Crystal; Symmetry; Functional; Result
FeGeP₆; C2/m, no. 12; r²SCAN; "ω_p 1.08 eV; r.m.s. Fermi speed 2.92 ×10⁵ m/s; figure of merit ρ_0λ 134 ×10⁻¹⁶ Ω m²; ω_p,min 0.81 eV; maximum plasma frequency 1.39 eV; ρ × λ (best axis) 88.8 ×10⁻¹⁶ Ω m²"
ScNiGa intermetallic; C2/m, no. 12; r²SCAN; "ω_p 4.37 eV; r.m.s. Fermi speed 4.40 ×10⁵ m/s; figure of merit ρ_0λ 12.1 ×10⁻¹⁶ Ω m²; ω_p,min 3.48 eV; maximum plasma frequency 4.78 eV; ρ × λ (best axis) 10.0 ×10⁻¹⁶ Ω m²"
CaLaPd₄ intermetallic; F-43m, no. 216; r²SCAN; "ω_p 3.60 eV; r.m.s. Fermi speed 3.84 ×10⁵ m/s; figure of merit ρ_0λ 15.8 ×10⁻¹⁶ Ω m²"
Pt₉CuGa₂ intermetallic; P4/mmm, no. 123; r²SCAN; "ω_p 4.84 eV; r.m.s. Fermi speed 3.87 ×10⁵ m/s; figure of merit ρ_0λ 9.00 ×10⁻¹⁶ Ω m²; ω_p,min 4.28 eV; maximum plasma frequency 5.10 eV; ρ × λ (best axis) 8.07 ×10⁻¹⁶ Ω m²"
Ba2AuZnGe2; P-6m2; r²SCAN; "ω_p 3.13 eV; r.m.s. Fermi speed 4.13 ×10⁵ m/s; figure of merit ρ_0λ 28.2 ×10⁻¹⁶ Ω m²; ω_p,min 0.50 eV; maximum plasma frequency 3.82 eV; ρ × λ (best axis) 19.3 ×10⁻¹⁶ Ω m²"
Ti₃MnRh₂Al₃ intermetallic; P-62m, no. 189; r²SCAN; "ω_p 2.63 eV; r.m.s. Fermi speed 2.88 ×10⁵ m/s; figure of merit ρ_0λ 22.7 ×10⁻¹⁶ Ω m²; ω_p,min 2.39 eV; maximum plasma frequency 3.05 eV; ρ × λ (best axis) 17.1 ×10⁻¹⁶ Ω m²"
HfZr₁₂Bi₃ intermetallic; Pmmm, no. 47; r²SCAN; "ω_p 2.44 eV; r.m.s. Fermi speed 2.09 ×10⁵ m/s; figure of merit ρ_0λ 19.0 ×10⁻¹⁶ Ω m²; ω_p,min 1.83 eV; maximum plasma frequency 2.76 eV; ρ × λ (best axis) 15.2 ×10⁻¹⁶ Ω m²"
Ca₈AuSn₂ intermetallic; C2/m, no. 12; r²SCAN; "ω_p 1.99 eV; r.m.s. Fermi speed 3.54 ×10⁵ m/s; figure of merit ρ_0λ 46.8 ×10⁻¹⁶ Ω m²; ω_p,min 1.63 eV; maximum plasma frequency 2.17 eV; ρ × λ (best axis) 40.1 ×10⁻¹⁶ Ω m²"
Y3Tl5; Cmcm; r²SCAN; "ω_p 3.20 eV; r.m.s. Fermi speed 4.72 ×10⁵ m/s; figure of merit ρ_0λ 24.1 ×10⁻¹⁶ Ω m²; ω_p,min 3.04 eV; maximum plasma frequency 3.32 eV; ρ × λ (best axis) 23.0 ×10⁻¹⁶ Ω m²"
calcium magnesium plutonium nitride (CaMgPuN₃); P2₁/m, no. 11; r²SCAN; "ω_p 1.54 eV; r.m.s. Fermi speed 2.60 ×10⁵ m/s; figure of merit ρ_0λ 59.3 ×10⁻¹⁶ Ω m²; ω_p,min 0.31 eV; maximum plasma frequency 2.57 eV; ρ × λ (best axis) 22.1 ×10⁻¹⁶ Ω m²"
NbNiAu intermetallic; P-6m2, no. 187; r²SCAN; "ω_p 5.83 eV; r.m.s. Fermi speed 5.13 ×10⁵ m/s; figure of merit ρ_0λ 7.94 ×10⁻¹⁶ Ω m²; ω_p,min 5.16 eV; maximum plasma frequency 6.99 eV; ρ × λ (best axis) 5.65 ×10⁻¹⁶ Ω m²"
Nb₇Ni₆ intermetallic; R-3m, no. 166; r²SCAN; "ω_p 2.81 eV; r.m.s. Fermi speed 2.07 ×10⁵ m/s; figure of merit ρ_0λ 14.5 ×10⁻¹⁶ Ω m²; ω_p,min 2.62 eV; maximum plasma frequency 3.16 eV; ρ × λ (best axis) 12.2 ×10⁻¹⁶ Ω m²"
Sc5AuGa2; I4/mcm; r²SCAN; "ω_p 1.69 eV; r.m.s. Fermi speed 1.62 ×10⁵ m/s; figure of merit ρ_0λ 30.8 ×10⁻¹⁶ Ω m²; ω_p,min 1.21 eV; maximum plasma frequency 1.89 eV; ρ × λ (best axis) 25.8 ×10⁻¹⁶ Ω m²"
dinickel boride; Fddd, no. 70; r²SCAN; "ω_p 3.68 eV; r.m.s. Fermi speed 2.67 ×10⁵ m/s; figure of merit ρ_0λ 10.4 ×10⁻¹⁶ Ω m²; ω_p,min 2.82 eV; maximum plasma frequency 4.13 eV; ρ × λ (best axis) 8.77 ×10⁻¹⁶ Ω m²"
americium titanium oxide (Am₂TiO₄); I4/mmm, no. 139; r²SCAN+U; "ω_p 0.60 eV; r.m.s. Fermi speed 1.06 ×10⁵ m/s; figure of merit ρ_0λ 175 ×10⁻¹⁶ Ω m²; ω_p,min 0.58 eV; maximum plasma frequency 0.61 eV; ρ × λ (best axis) 171 ×10⁻¹⁶ Ω m²"
TaV5C3; C2/m; r²SCAN; "ω_p 3.55 eV; r.m.s. Fermi speed 2.94 ×10⁵ m/s; figure of merit ρ_0λ 12.0 ×10⁻¹⁶ Ω m²; ω_p,min 3.26 eV; maximum plasma frequency 3.85 eV; ρ × λ (best axis) 10.6 ×10⁻¹⁶ Ω m²"
CaMg₁₄Al intermetallic; Amm2, no. 38; r²SCAN; "ω_p 4.80 eV; r.m.s. Fermi speed 6.80 ×10⁵ m/s; figure of merit ρ_0λ 15.5 ×10⁻¹⁶ Ω m²; ω_p,min 4.24 eV; maximum plasma frequency 5.12 eV; ρ × λ (best axis) 14.0 ×10⁻¹⁶ Ω m²"
Ti2CrPt2CuAl2; P-4m2; r²SCAN; "ω_p 2.45 eV; r.m.s. Fermi speed 3.17 ×10⁵ m/s; figure of merit ρ_0λ 28.2 ×10⁻¹⁶ Ω m²; ω_p,min 1.64 eV; maximum plasma frequency 2.77 eV; ρ × λ (best axis) 22.9 ×10⁻¹⁶ Ω m²"
Ca₂Pd₃ZnGa₄ intermetallic; P-4m2, no. 115; r²SCAN; "ω_p 5.46 eV; r.m.s. Fermi speed 6.79 ×10⁵ m/s; figure of merit ρ_0λ 11.9 ×10⁻¹⁶ Ω m²; ω_p,min 4.31 eV; maximum plasma frequency 5.94 eV; ρ × λ (best axis) 9.79 ×10⁻¹⁶ Ω m²"
radium silver fluoride (RaAgF₆); R-3m, no. 166; r²SCAN; "ω_p 1.32 eV; r.m.s. Fermi speed 1.39 ×10⁵ m/s; figure of merit ρ_0λ 41.3 ×10⁻¹⁶ Ω m²; ω_p,min 1.15 eV; maximum plasma frequency 1.61 eV; ρ × λ (best axis) 27.9 ×10⁻¹⁶ Ω m²"
VPd6Tl; P4/mmm; r²SCAN; "ω_p 3.20 eV; r.m.s. Fermi speed 3.17 ×10⁵ m/s; figure of merit ρ_0λ 18.2 ×10⁻¹⁶ Ω m²; ω_p,min 1.71 eV; maximum plasma frequency 3.72 eV; ρ × λ (best axis) 14.0 ×10⁻¹⁶ Ω m²"
MgHf₂In intermetallic; P4/mmm, no. 123; r²SCAN; "ω_p 4.53 eV; r.m.s. Fermi speed 4.41 ×10⁵ m/s; figure of merit ρ_0λ 11.4 ×10⁻¹⁶ Ω m²; ω_p,min 3.60 eV; maximum plasma frequency 4.93 eV; ρ × λ (best axis) 9.90 ×10⁻¹⁶ Ω m²"
Ca₂Mg₃Ga intermetallic; R-3m, no. 166; r²SCAN; "ω_p 4.82 eV; r.m.s. Fermi speed 6.09 ×10⁵ m/s; figure of merit ρ_0λ 14.1 ×10⁻¹⁶ Ω m²; ω_p,min 4.45 eV; maximum plasma frequency 5.47 eV; ρ × λ (best axis) 11.8 ×10⁻¹⁶ Ω m²"
La3Ni6Ga2; Im-3m; r²SCAN; "ω_p 1.79 eV; r.m.s. Fermi speed 1.86 ×10⁵ m/s; figure of merit ρ_0λ 31.8 ×10⁻¹⁶ Ω m²"
Y₂Ru₄Ge₃P; P4mm, no. 99; r²SCAN; "ω_p 4.36 eV; r.m.s. Fermi speed 5.30 ×10⁵ m/s; figure of merit ρ_0λ 15.0 ×10⁻¹⁶ Ω m²; ω_p,min 3.80 eV; maximum plasma frequency 5.31 eV; ρ × λ (best axis) 11.0 ×10⁻¹⁶ Ω m²"
Ca₃IrZn₂ intermetallic; Pnma, no. 62; r²SCAN; "ω_p 2.35 eV; r.m.s. Fermi speed 3.03 ×10⁵ m/s; figure of merit ρ_0λ 29.0 ×10⁻¹⁶ Ω m²; ω_p,min 1.78 eV; maximum plasma frequency 3.12 eV; ρ × λ (best axis) 18.0 ×10⁻¹⁶ Ω m²"
lead lanthanum iodide (PbLa₃I₃); I4₁32, no. 214; r²SCAN+rVV10; "ω_p 1.64 eV; r.m.s. Fermi speed 2.96 ×10⁵ m/s; figure of merit ρ_0λ 58.2 ×10⁻¹⁶ Ω m²"
Ni4GeSb; Cmcm; r²SCAN; "ω_p 3.43 eV; r.m.s. Fermi speed 3.11 ×10⁵ m/s; figure of merit ρ_0λ 14.9 ×10⁻¹⁶ Ω m²; ω_p,min 2.84 eV; maximum plasma frequency 3.79 eV; ρ × λ (best axis) 11.3 ×10⁻¹⁶ Ω m²"
BaSrCa2Rh; P4/mmm; r²SCAN; "ω_p 2.53 eV; r.m.s. Fermi speed 4.11 ×10⁵ m/s; figure of merit ρ_0λ 33.7 ×10⁻¹⁶ Ω m²; ω_p,min 2.44 eV; maximum plasma frequency 2.57 eV; ρ × λ (best axis) 32.9 ×10⁻¹⁶ Ω m²"
TbCuAl intermetallic; P-62m, no. 189; r²SCAN; "ω_p 3.53 eV; r.m.s. Fermi speed 3.69 ×10⁵ m/s; figure of merit ρ_0λ 16.2 ×10⁻¹⁶ Ω m²; ω_p,min 3.13 eV; maximum plasma frequency 4.20 eV; ρ × λ (best axis) 12.0 ×10⁻¹⁶ Ω m²"
MgHfZn₂ intermetallic; P4/mmm, no. 123; r²SCAN; "ω_p 5.26 eV; r.m.s. Fermi speed 6.42 ×10⁵ m/s; figure of merit ρ_0λ 11.9 ×10⁻¹⁶ Ω m²; ω_p,min 5.24 eV; maximum plasma frequency 5.30 eV; ρ × λ (best axis) 11.6 ×10⁻¹⁶ Ω m²"
barium cobalt ruthenium arsenide (BaCoRuAs₂); I-4m2, no. 119; r²SCAN; "ω_p 3.20 eV; r.m.s. Fermi speed 4.21 ×10⁵ m/s; figure of merit ρ_0λ 22.0 ×10⁻¹⁶ Ω m²; ω_p,min 2.30 eV; maximum plasma frequency 3.57 eV; ρ × λ (best axis) 17.8 ×10⁻¹⁶ Ω m²"